crystal & symmetry & functional & cell volume per atom [Å^3/atom] \\
\hline
NaSbI4 & C2/m, #12 & rev-vdW-DF2 & 39 \\